First-principles data

* a-Si₃N₄ with 4.3 NH₂/nm² and 4.3 NH/nm², etch step (*N)3SiF + HF(g) → (*N)2SiF2 + *NH (HF breaking the Si-N back bond, with a neighbouring group of the surface as the proton's relay), at the silicon atom that originally has one 1.61 Å Si-F bond and 1.74, 1.74 and 1.75 Å Si-N bonds, losing the 1.74 Å bond, 1.16 nm² per cell: r2SCAN+rVV10 (remark: not checked against measurements; a proton is already shared or passed in the adsorbed state; one patch of a glass that a learned potential made; one site of one small amorphous model; the surface is metastable, as it has a lower form) adsorption energy ΔE_ads of the unreacted species (more negative = more strongly bound) -0.89 eV
* bare Si(100)-p(2×2) with buckled dimers, reaction H2O → OH* + H* (dissociative adsorption), lateral cell size 1.18 nm²: HSE06-D3(BJ)//r2SCAN+rVV10 (remark: not checked against measurements) binding energy of the reactant to the surface (negative if bound) -0.89 eV, ΔE_rxn relative to the separated reactants, best site found -2.54 eV
* CuCl(110), ligand transfer Cl* + Si(CH3)3(NMe2) → NMe2* + SiCl(CH3)3, which hands NMe2 to a top Cu atom (originally bonded to 3 Cl), A = 1.60 nm² per surface cell: HSE06-D3(BJ)//r2SCAN+rVV10 (remark: not checked against measurements; the whole slab distorted, so it may not be the real surface) adsorption energy E_ads prior to reaction, with negative values for exothermic adsorption -0.92 eV, energy change from the separated reactants to the products as adsorbed, desorption not included 1.32 eV, net reaction energy including product desorption, relative to the separated reactants, for the lowest-energy surface form found 0.43 eV
* hydroxylated anatase TiO₂(001) with 4.7 terminal OH/nm², reaction O-H* + TiF4 → O-TiF3* + HF (first ligand exchange), lateral cell area of 1.28 nm²: RPBE//r2SCAN+rVV10 (remark: not checked against measurements) E_ads of the unreacted molecule (negative = bound) 0.13 eV, net reaction energy including product desorption, from separated reactants to separated products 0.38 eV, energy of the separated products relative to the separated reactants, at the best site found 0.35 eV, E_rxn with the gaseous product still adsorbed, relative to the separated reactants 0.15 eV, product desorption energy 0.23 eV
* (2×1)-reconstructed Ge(100) carrying one Cl on every dimer atom, etch step (*Ge)GeCl3 + F(g) → *Ge• + GeCl3F(g) (F• breaking the last Ge-Ge back bond; once the site has reacted with 2 Cl2), A = 1.28 nm² per surface cell: r2SCAN+rVV10 (remark: not checked against measurements; includes the strain of a crowded layer) adsorption energy E_ads prior to reaction, with negative values for exothermic adsorption -0.62 eV, reaction energy ΔE = E(separated products) − E(separated reactants) -4.51 eV, energy change from the separated reactants to the products as adsorbed, desorption not included -4.84 eV, E_des of the gaseous product 0.33 eV
* (101) face of α-cristobalite (SiO₂) bearing 4.9 single silanols (≡Si–OH) per square nanometre, reaction O-AlMe(OiPr)* + NH3 → O-AlMe(NH2)* + iPrOH (co-reactant's ligand exchange; following O-H* + AlMe2(OiPr) → O-AlMe(OiPr)* + CH4; the grafted Al is bonded to one O and one OH of the surface), lateral cell size 1.63 nm²: rev-vdW-DF2//r2SCAN+rVV10 (remark: not checked against measurements; includes a rearrangement of the surface) binding energy of the reactant to the surface (negative if bound) -0.79 eV
* hydroxylated monoclinic HfO₂(1̄11) surface bearing 2.3 terminal OH, 2.3 bridging OH and 2.3 H₂O per nm², reaction O-H* + TiCl4 → O-TiCl3* + HCl (first ligand exchange), lateral cell size 1.31 nm²: rev-vdW-DF2//r2SCAN+rVV10 (remark: not checked against measurements; includes a rearrangement of the surface; other bonds change too) binding energy of the reactant to the surface (negative if bound) -1.73 eV
* H-terminated 4H-SiC(0001̄), one H per top C atom, etch step (*Si)3CH + Cl(g) → (*Si)3C• + HCl(g) (Cl• taking H), A = 0.98 nm² per surface cell: rev-vdW-DF2//r2SCAN+rVV10 (remark: not checked against measurements; on the hexagonally stacked one of this polytype's two terraces; the gas has taken charge in one state, which semilocal DFT tends to put too low; without the halogen atom's spin-orbit coupling) adsorption energy E_ads prior to reaction, with negative values for exothermic adsorption -1.34 eV
* β-ZrF₄ (1̄11) surface, ligand transfer F* + BBr3 → Br* + BFBr2, which hands Br to a top Zr atom (originally bonded to 6 F), A = 1.80 nm² per surface cell: r2SCAN+rVV10 (remark: not checked against measurements) adsorption energy E_ads prior to reaction, with negative values for exothermic adsorption -0.56 eV, reaction energy ΔE = E(separated products) − E(separated reactants) -0.43 eV, energy change from the separated reactants to the products as adsorbed, desorption not included -0.93 eV, E_des of the gaseous product 0.50 eV
* F-terminated α-Al₂O₃(0001) (10.2 F/nm²), ligand transfer F* + HBr → Br* + HF, which hands Br to a top Al atom (originally bonded to 2 O and 2 F), A = 1.37 nm² per surface cell: HSE06-D3(BJ)//r2SCAN+rVV10 (remark: not checked against measurements; the starting site has a lower form) adsorption energy E_ads prior to reaction, with negative values for exothermic adsorption -0.39 eV, reaction energy ΔE = E(separated products) − E(separated reactants) 0.02 eV
* H-covered AlN(000-1), reaction SiH2Cl2(g) + H* → SiH2Cl* + HCl(g) (exchange with a surface group; the molecule's Cl atom bonds to the surface group's H atom, and the rest of the molecule stays on the surface) at a surface N atom, H on three top atoms in four, 1.00 nm² cell: RPBE//r2SCAN+rVV10 (remark: not checked against measurements) binding energy of the reactant to the surface (negative if bound) -0.43 eV, reaction energy after byproduct desorption, relative to the separated reactants 0.70 eV, net energy change for adsorption plus surface reaction, starting from separated reactants and excluding product desorption 0.74 eV, gaseous product desorption energy -0.04 eV
* bixbyite In₂O₃(111) with a bridging hydroxyl coverage of 3.4 OH/nm², reaction O-H* + SnMe(NMe2)3 → O-SnMe(NMe2)2* + HNMe2 (first ligand exchange), lateral cell area of 1.78 nm²: RPBE//r2SCAN+rVV10 (remark: not checked against measurements) E_ads of the unreacted molecule (negative = bound) 1.30 eV, net reaction energy including product desorption, from separated reactants to separated products 0.62 eV, energy of the separated products relative to the separated reactants, at the best site found -0.28 eV, E_rxn with the gaseous product still adsorbed, relative to the separated reactants 0.83 eV, product desorption energy -0.21 eV
* CoCl2(10-14), ligand transfer Cl* + Al(CH3)3 → CH3* + AlCl(CH3)2, which hands CH3 to a top Co atom (originally bonded to 5 Cl), 1.49 nm² cell: HSE06-D3(BJ)//r2SCAN+rVV10 (remark: not checked against measurements) adsorption energy E_ads prior to reaction, with negative values for exothermic adsorption -1.04 eV, reaction energy ΔE = E(separated products) − E(separated reactants) 0.76 eV
* clean InN(10-10), reaction C3H8(g) → CH(CH3)2* + H* (dissociative adsorption; CH(CH3)2 goes to the In atom and H to the N atom) at two top atoms that face each other across a trough (bare In and bare N), 1.61 nm² cell: rev-vdW-DF2//r2SCAN+rVV10 (remark: not checked against measurements) E_ads of the unreacted molecule (negative = bound) -0.36 eV, reaction energy from separated reactants to product -1.07 eV
* otherwise clean GaN(112̄0) surface, reaction NH3(g) + Cl* → NH2* + HCl(g) (exchange with a surface group; the molecule's H atom bonds to the surface group's Cl atom, and the rest of the molecule stays on the surface) at a surface Ga atom, next to one H-capped N atom, supercell area 1.14 nm²: r2SCAN+rVV10 (remark: not checked against measurements) binding energy of the reactant to the surface (negative if bound) -2.00 eV, reaction energy after byproduct desorption, relative to the separated reactants 0.94 eV
* InAs(001)-β2(2×4), clean, reaction Al(CH3)3(g) → Al(CH3)2* + CH3* (dissociative adsorption; Al(CH3)2 goes to the As atom and CH3 to the In atom) at a threefold atom at the trench's edge and the dimer atom that it bears (bare In and bare As), lateral cell area of 2.96 nm²: RPBE//r2SCAN+rVV10 (remark: not checked against measurements) E_ads of the unreacted molecule (negative = bound) 0.02 eV, reaction energy from separated reactants to product -0.02 eV